Computed values

r2SCAN gives orthorhombic NaBa₂O₃ (No. 71) a computed energy gap of 0.00 eV.

HISS predicts that rhombohedral GaInO₃ (No. 155) has a computed energy gap of 4.46 eV. Experimentally, GaInO3 (β-Ga2O3 type, C2/m) has a band gap of 3.3 eV (approximate).

DD-r2SCANH predicts that orthorhombic LaAt₃ (No. 63) has a computed energy gap of 2.61 eV.

vdW-DF predicts that monoclinic InHg₂CuTe₄ (No. 8) (+2.4% biaxial strain in the (010) plane) has a computed energy gap of 0.00 eV.